DFT results

Co₃Si (P6₃/mmc, hexagonal), Li incorporated on the Co sublattice (Li_Co), 1 out of 18 by SevenNet-l3i5 (machine-learned potential) -> substitution energy 0.2 eV
TaCuGe (Pnma) by PET-OMAD-S (machine-learned potential) -> energy of formation -0.2 eV per atom
(1 1 0) AlMoTi₂ surface (P4/mmm, tetragonal), 9.1 Å slab by r2SCAN -> mean distance to the nearest neighbour 2.672 Å, distance between the film's outermost nuclei 7.064 Å, shortest distance between two atoms 2.615 Å
Nb₂Ta₄C₃ (P3m1, trigonal) by MS-B86bl -> density of states within about 0.4 eV of the Fermi level 0.309 states/eV per atom
Nb10C7 (C2/m), (110) surface, 9.7 Å film by GAM -> work function 3.8 eV
cubic double perovskite TaAlSr₂O₆, Hf incorporated on the Sr sublattice (Hf_Sr), 1 out of 8 by evGW0@r2SCAN -> calculated widest gap near the Fermi level 3.202 eV, calculated gap between filled and empty levels 2.454 eV
In₄AuAg₃Nb₄ (Imm2, orthorhombic) by PBEsol -> density of states within about 0.4 eV of the Fermi level 0.928 states/eV per atom, energy of mixing from NbAuIn and NbAgIn in the P63/mmc structure -0.253 meV/atom
AuCu3-type UPb3 (Pm-3m) by LDA (VWN) (remark: not the ground state) -> net moment 0.6 μB per atom